hexagonal PtHfGe (space group P6_3mc) by r²SCAN → atomic volume 19 A^3/atom
orthorhombic In3MgSiAs4P (space group C222) by r²SCAN → net spin moment 0.0 μB/atom
Zr2Ta2W3O2 (space group I4/mmm), (109) surface by r2SCAN+rVV10 → work function 4.5 eV
rhombohedral Cu11IrNi14Co18(0001) slab (space group R-3m) by RPBE → ΔE_ads(CO) at the RPBE level -2.09 eV
monoclinic FeMgLaCaO6 (space group Pc), neutral vacant oxygen site (Va_O), O-rich by r2SCAN+rVV10 → energy of formation 2.4 eV
triclinic Zn5Cs12GeSe12 (space group P1) by r2SCAN+rVV10 → net spin moment 0.0 μB/atom
hexagonal K2B3C13 (space group P6/mmm) by r²SCAN → net spin moment 0.0 μB/atom
MgSc7In23TcS48 (space group R3) by r²SCAN → ΔE_f -1.0 eV per atom
cubic VAg3Te4 (space group P-43m) by r2SCAN+rVV10 → mass density 5.83 g/cm³, formation energy ΔE_cp relative to the most competing phases 105 meV/atom, cohesive energy (E_coh) 3.20 eV per atom
trigonal V2TmK2RbO8 (space group P-3m1) by r²SCAN → atomic volume 16 A^3/atom
monoclinic WGaLiTeO8 (space group P2) by r²SCAN → shear modulus of elasticity 75 GPa, elastic modulus 190 GPa
orthorhombic ordered CdSe0.75S0.25 (space group Pmn2_1) by r2SCAN+rVV10 → calculated smallest direct gap 1.20 eV